Computed values

[PBEsol] ScNbO4 (space group P-4m2): volume = 10.4 Å³ per atom
[r2SCAN] Mg₄HfSiO₈ (space group C2/m, monoclinic), pressure: 16 GPa: longest distance from Si to its first shell of neighbours = 1.841 Å, change in volume = -7.944 %